Simulation summary

single Cu adatom at an Mn-substituted close-packed step of Cu(100), with every second edge atom replaced by Mn by transition-state theory on r2SCAN+rVV10 with PBEsol's prefactor (remark: this method missed its lab check on barriers; the added element's arrangement is assumed) -> rate constant k(25 °C) per path for hops along the step's lower edge 62000 s⁻¹, rate constant k(100 °C) per path for hops along the step's lower edge 2.3e+06 s⁻¹, rate constant k(250 °C) per path for hops along the step's lower edge 1.4e+08 s⁻¹, rate constant k(400 °C) per path for hops along the step's lower edge 1.3e+09 s⁻¹
a single Rh adatom at an A step (with a square microfacet), with Ge in every second site of its edge, of Rh(111) by transition-state theory on r2SCAN+rVV10 with PBEsol's prefactor (remark: this method missed its lab check on barriers; the adatom is metastable, as it's lower once it enters or rearranges the surface; the slab's magnetism may be an artefact; the added element's arrangement is assumed) -> rate constant k(25 °C) per path for hops along the step's lower edge 3.5 s⁻¹, rate constant k(100 °C) per path for hops along the step's lower edge 910 s⁻¹, rate constant k(250 °C) per path for hops along the step's lower edge 530000 s⁻¹, rate constant k(400 °C) per path for hops along the step's lower edge 1.8e+07 s⁻¹
one adsorbed Ir atom at a B-type step (triangular microfacet) of Ir(111) with an alternating Ir–Ag step edge by transition-state theory on r2SCAN+rVV10 (remark: this method missed its lab check on barriers; the adatom is metastable, as it's lower once it enters or rearranges the surface; the added element's arrangement is assumed) -> rate constant k(25 °C) per path for hops along the step's lower edge 11 s⁻¹, rate constant k(100 °C) per path for hops along the step's lower edge 2000 s⁻¹, rate constant k(250 °C) per path for hops along the step's lower edge 730000 s⁻¹, rate constant k(400 °C) per path for hops along the step's lower edge 2e+07 s⁻¹